DFT results

Crystal  Space group  System  Method  Remark  Result
Zn cluster (n = 5) deposited on α-cristobalite SiO2(101) with 4.9 Q³ (single) silanols per nm²  -  most stable structure located, not reacted with the substrate  PBEsol  the same calculation in r2SCAN+rVV10 missed its lab check; a larger cell may hold a lower, longer shape  energy per atom to break the cluster up completely into isolated adatoms on the surface 0.38 eV; ΔE for detaching one adatom to infinite separation on the surface 0.30 eV; E/atom above the bulk metal 1.14 eV; E_bind per atom, free-atom reference (positive = stable) 0.44 eV; fragmentation energy into adsorbed clusters of 3 and 2 atoms 1.17 eV
monoclinic hafnia  P21/c, No. 14  Nb_Hf–Si_Hf pair, charge 0, spin 1/2, about C1 symmetry, nucleus: Hf with 7 O at 2.06 to 2.24 Å, 3.42 Å from the atom with the most spin  DD-PBE0 on HSE06 geometries  -  spin density integrated over the atom's Voronoi cell 0.005 electrons